DFT results

cubic perovskite KPbBr3 was studied in r2SCAN, where its elastic constant C44 equals 3.49 GPa and its Poisson's ratio (Hill average) equals 0.329.
PbSi5C6 (P3m1) was studied in SevenNet-l3i5+D3(BJ) (machine-learned potential), where its elastic constant C44 equals 84.15 GPa.
GdCo2SnGe (I4mm) was studied in PET-OMat-S (machine-learned potential), where its elastic constant C44 equals 60.11 GPa.
Within PET-OMAD-S (machine-learned potential), Y2Sc2InN5 (R3m) is found to have an elastic constant C44 of 100.0 GPa, a Poisson's ratio (Hill average) of 0.241, a longitudinal speed of sound in a polycrystal of 7.419 km/s, a transverse speed of sound in a polycrystal of 4.334 km/s and an elastic Debye temperature of 614.1 K.